Computed values

Crystal  Symmetry  Functional  Atomic volume [Å³/atom]
cubic MoO3Pb  -  PBEsol  12.6
tetragonal N7Sb2Sc5  I-4m2, No. 119  PBEsol  15.3